compound  space group  method  result
ScFe2BC  Cmcm  r²SCAN  mean Bader basin volume (Sc) 9.4 Å³; mean Bader basin volume (Fe) 10.7 Å³; mean Bader basin volume (B) 10.8 Å³; mean Bader basin volume (C) 12.1 Å³
RbKHfTe$_{3}$  #11  r²SCAN+rVV10  calculated band gap 0.92 eV